compound & symmetry & method & result \\
\hline
Ag$_4$Pd$_5$Mg & P4/mmm & DFT (r2SCAN) & unscreened plasma energy of free electrons 5.89 eV; least unscreened plasma energy over polarisations 5.58 eV; plasmonic quality −ε1/ε2 at 633 nm 0.43; sunlight absorbed by an opaque piece 37 %; daylight through a 10 nm film 29 %; width of hyperbolic range 0.00 eV \\
Ir$_5$Ti$_4$Hf & P4/mmm & DFT (r2SCAN) & unscreened plasma energy of free electrons 4.71 eV; least unscreened plasma energy over polarisations 4.64 eV; lowest plasmon 13.22 eV; sunlight absorbed by an opaque piece 43 %; daylight through a 10 nm film 14 %; width of hyperbolic range 0.00 eV \\
In$_3$Zn$_8$Ba$_3$ & Immm & DFT (r2SCAN) & unscreened plasma energy of free electrons 3.58 eV; least unscreened plasma energy over polarisations 3.13 eV; lowest plasmon 10.63 eV; plasmonic quality −ε1/ε2 at 633 nm 0.59; sunlight absorbed by an opaque piece 31 %; daylight through a 10 nm film 22 % \\
La3Rh2Zn & P4/mmm & DFT (r2SCAN) & unscreened plasma energy of free electrons 3.59 eV; least unscreened plasma energy over polarisations 2.69 eV; lowest plasmon 10.83 eV; sunlight absorbed by an opaque piece 41 %; daylight through a 10 nm film 22 %; width of hyperbolic range 0.00 eV \\
Cr$_3$HfGe$_2$ & P6$_3$/mmc & DFT (r2SCAN) & unscreened plasma energy of free electrons 1.82 eV; lowest plasmon 18.83 eV; sunlight absorbed by an opaque piece 46 %; daylight through a 10 nm film 19 %; width of hyperbolic range 0.00 eV; mean interband ε2 from 800 to 2500 nm 30 \\
NiZr$_2$Hf & Cmcm & DFT (r2SCAN) & unscreened plasma energy of free electrons 2.69 eV; least unscreened plasma energy over polarisations 2.38 eV; lowest plasmon 16.26 eV; plasmonic quality −ε1/ε2 at 633 nm 0.19; sunlight absorbed by an opaque piece 39 %; daylight through a 10 nm film 19 % \\
In$_2$Ir$_2$RhY$_3$Ge & Amm2 & DFT (r2SCAN) & unscreened plasma energy of free electrons 3.24 eV; least unscreened plasma energy over polarisations 2.52 eV; lowest plasmon 14.07 eV; plasmonic quality −ε1/ε2 at 633 nm 0.02; sunlight absorbed by an opaque piece 43 %; daylight through a 10 nm film 29 % \\
La2NiIr2 & Immm & DFT (r2SCAN) & unscreened plasma energy of free electrons 3.12 eV; least unscreened plasma energy over polarisations 2.45 eV; lowest plasmon 10.55 eV; sunlight absorbed by an opaque piece 43 %; daylight through a 10 nm film 20 %; width of hyperbolic range 0.00 eV \\
HfZrMoAu & P4mm & DFT (r2SCAN) & unscreened plasma energy of free electrons 4.77 eV; lowest plasmon 13.39 eV; sunlight absorbed by an opaque piece 43 %; daylight through a 10 nm film 23 %; width of hyperbolic range 0.00 eV; mean interband ε2 from 800 to 2500 nm 33 \\
Ba3Pt7Ag2 & R-3m & DFT (r2SCAN) & unscreened plasma energy of free electrons 2.79 eV; least unscreened plasma energy over polarisations 2.05 eV; lowest plasmon 11.27 eV; plasmonic quality −ε1/ε2 at 633 nm 0.02; sunlight absorbed by an opaque piece 46 %; daylight through a 10 nm film 21 % \\
YSc2Al2 & P4/mbm & DFT (r2SCAN) & unscreened plasma energy of free electrons 2.78 eV; least unscreened plasma energy over polarisations 2.33 eV; lowest plasmon 13.73 eV; plasmonic quality −ε1/ε2 at 633 nm 0.26; sunlight absorbed by an opaque piece 44 %; daylight through a 10 nm film 41 % \\
Pt$_3$RhNi$_2$ & P4/mmm & DFT (r2SCAN) & unscreened plasma energy of free electrons 6.84 eV; least unscreened plasma energy over polarisations 6.02 eV; plasmonic quality −ε1/ε2 at 633 nm 0.75; sunlight absorbed by an opaque piece 25 %; daylight through a 10 nm film 17 %; width of hyperbolic range 0.00 eV \\